DFT results

compound; symmetry; functional; result
LaBiOS2; P4/nmm, tetragonal; G0W0 from HSE06 with spin-orbit coupling; "signed inversion gap at the G0W0 level (negative when bands are inverted) 4.42 eV; G0W0 class margin 4.42 eV"
palladium(II) selenide (PdSe); P42/m, tetragonal; G0W0 from HSE06 with spin-orbit coupling; "signed inversion gap at the G0W0 level (negative when bands are inverted) 0.86 eV; G0W0 class margin 0.86 eV"
stannite Ag2CdGeSe4; I-42m, tetragonal; G0W0 from HSE06 with spin-orbit coupling; "signed inversion gap at the G0W0 level (negative when bands are inverted) 1.18 eV; G0W0 class margin 1.18 eV"
Ga2TeS2; I41md; G0W0 from HSE06 with spin-orbit coupling; signed inversion gap at the G0W0 level (negative when bands are inverted) 3.63 eV